Computed values

Formula & Case & Functional & Remark & Reaction energy per added molecule (on going from 3.97 to 4.54 per nm², negative if favourable) [eV] & Reaction energy per added molecule (on going from 4.54 to 5.29 per nm², negative if favourable) [eV] \\
\hline
pristine Ru(0001) & ordered monolayer of the alkyne C14H26 (R-C≡CH → RCC* + ½ H2, R = dodecyl) & rev-vdW-DF2 & not checked against measurements; a small difference, which magnifies errors & -2.7 & -3.0 \\